DFT results

At the r2SCAN+U level, α-Cu3(AsO4)2 in P21/c shows a formation energy per atom of -1.13 eV atom⁻¹. In experiments on it, the formation enthalpy is -1522.6 kJ/mol (298 K).